DFT results

BLYP gives MgPdRhSc(110) (F-43m) (6.7 Å slab) a density of states within about 0.2 eV of the Fermi level of 0.519 states/eV per atom.